r2SCAN+U run on tetragonal Mn2 Mo1 O6 (P42/mnm, tetragonal) finished: computed band gap Eg = 1.15 eV